Simulation summary

[HSE06] a-Si2N2O, carbon-on-silicon substitution, site average (remark: this method missed its lab check in oxides; a learned potential made the glass; only 2 of 6 sites gave a value): unrelaxed charge transition level from E_VBM, -2 → -1 in the -2 geometry = 0.86 eV, vertical trap depth below the conduction band edge for q = -2 → -1 = 3.80 eV